Simulation summary

GeSi₂O₆ in C222, +2% isotropic strain within the (100) plane / PBEsol / cell volume per atom 15 Å^3/atom